BiO(NO3) (P21/m), (001) surface plane | HSE06, as a correction to r2SCAN+rVV10 (remark: about 1.0 eV more on a face of like energy) | HSE06 ionization potential: 7.45 eV | EA (HSE06, most stable surface): 3.53 eV
Ta2ReCo(110) (Fm-3m) | r2SCAN | E_vac − EF: 4.7 eV
Ti2V2Mo6ZnGe3C8(100) (Aem2), slab: large | r2SCAN | fluorine adsorption energy calculated with the r²SCAN functional: -0.31 eV
Na7Be8MnSiO4(AsO4)7 (I-4) | r2SCAN | mass per unit volume: 3.39 g/cm3 | energy above the lowest-energy combination of other phases: 20 meV atom⁻¹ | E_coh per atom: 4.95 eV atom⁻¹
Y2Ta3Ge4 (Pnma) | r2SCAN | mass per unit volume: 10.00 g/cm3 | energy above the lowest-energy combination of other phases: -51 meV atom⁻¹ | E_coh per atom: 6.01 eV atom⁻¹ | electronic density of states at the Fermi level N(EF): 0.29 per eV per atom
KBiTeS (P21/m) | r2SCAN+rVV10 | incompressibility: 34 GPa
KTi2O4 (Pmmn) | r2SCAN | mass per unit volume: 3.37 g/cm3 | energy above the lowest-energy combination of other phases: 3 meV atom⁻¹ | E_coh per atom: 6.10 eV atom⁻¹
Ta3NbHg(001) (P4/nmm) | r2SCAN | surface energy σ: 0.8 J m-2
MgTi4N5 (I4/m) | r2SCAN | incompressibility: 272 GPa
NiGaSn (F-43m) | r2SCAN | incompressibility: 109 GPa
Hf10Ta2Be4HgSi8Te4 (Cmmm) | r2SCAN+rVV10 | mass per unit volume: 9.42 g/cm3 | energy above the lowest-energy combination of other phases: 52 meV atom⁻¹ | E_coh per atom: 5.85 eV atom⁻¹ | electronic density of states at the Fermi level N(EF): 0.29 per eV per atom
Zr2NbGe2 (Immm) | r2SCAN | incompressibility: 141 GPa
ε-Ni3N(10-11), without spin polarization | r2SCAN | surface energy σ: 1.8 J m-2
CdInAlGeN4 (Pc) | r2SCAN+rVV10 | cell volume per atom: 13 Å³ per atom
KCu4Sn2 (R-3m) | r2SCAN+rVV10 | shear elastic modulus: 21 GPa | Young's modulus of elasticity: 55 GPa
Ac3S4(211) (I-43d) | r2SCAN | surface energy σ: 0.7 J m-2